Calculated properties

[HSE06 on r2SCAN geometries] amorphous InGaZnO₄ with a low mass density of 5.24 g cm⁻³, Zn atom (bonded to 4 O; 3.04 Å from the defect) at interstitial H (charge -1; as a hydroxyl; nearest metals Zn at 2.5 Å, In at 2.7 Å, In at 2.9 Å, Zn at 3.0 Å and In at 3.4 Å) (remark: such values missed their lab check; a learned potential made the glass; the structure isn't a minimum in HSE06; it may ionize in a larger cell; metals trap two of the electrons, and in HSE06 such forms are almost never as stable as charge +1): ⁶⁷Zn quadrupolar coupling constant C_Q = 33.1 MHz